Calculations on monoclinic C3Mo2V2 (C2/m, #12) with r2SCAN yield a R at λ = 450 nm of 52 %, a R at λ = 550 nm of 51 %, a R at λ = 633 nm of 54 % and a R at λ = 650 nm of 55 %. Calculations on Y4AlGe8 (Pmm2) with r2SCAN yield a CIE L* of 81, an a* coordinate in CIELAB color space of 1, a color parameter b* of 6 and a chroma C* of 6.